According to HSE, a (101)-oriented surface of Hf1 Ni1 Y1 (No. 129) (thickness t = 14.6 Å) has an electron work function of 2.78 eV.